According to DFT-PBEsol, La4Se3S3 (Pmc21) has a bulk modulus B0 of 70 GPa.

At the DFT-PBEsol level, GaNi6Ta (P-6m2) shows a bulk modulus B0 of 226 GPa.

At the SevenNet-l3i5 (machine-learned potential) level, Er2BiTe (R-3m) shows a bulk modulus B0 of 53 GPa.

At the DFT-PBEsol level, Sn2InAgBa (Imm2) shows a bulk modulus B0 of 51 GPa.

At the DFT-PBEsol level, GaAuSe2 (I-42m) shows a bulk modulus B0 of 30 GPa.

At the PET-MAD-S 1.6 (machine-learned potential) level, Cd2Zn4Te5Se (Cm) shows a bulk modulus B0 of 45 GPa.

According to PET-MAD-S 1.6 (machine-learned potential), GaAuBaGe2 (I-4m2) has a bulk modulus B0 of 60 GPa.

At the DFT-PBEsol level, InPt2Mg (I4/mmm) shows a bulk modulus B0 of 158 GPa.

According to MACE-MPA-0 (machine-learned potential), Hf2As3S (P4mm) has a bulk modulus B0 of 117 GPa.

According to DFT-PBEsol, In3AlZn2Ta6 (I4mm) has a bulk modulus B0 of 161 GPa.

At the DFT-PBEsol level, SnTi2N (R-3m) shows a bulk modulus B0 of 145 GPa.

According to DFT-PBEsol, ScY3As3S (Amm2) has a bulk modulus B0 of 88 GPa.